Hf2PdAl2 (P4/mbm, no. 127)
functional: r2SCAN
main component Vzz of the EFG tensor at Hf: -17.3 ×10²¹ V/m²
ηQ(Hf): 0.09
Hf NQCC (absolute value): 1413 MHz
highest NQR transition frequency for Hf: 303 MHz
main component Vzz of the EFG tensor at Pd: -5.07 ×10²¹ V/m²
ηQ(Pd): 0.00

Gd3BiO7 (P-1, no. 2)
functional: HSE06
calculated band gap: 2.9 eV

La2CuMnS5 (Cmc2_1, no. 36)
functional: r2SCAN
E_f: -1.7 eV per atom

La2Cu3AgSn4 (P-4m2, no. 115)
functional: r2SCAN
lightness (L*): 78
CIE 1976 a* coordinate: -1
b* (CIELAB color): 2
C*: 2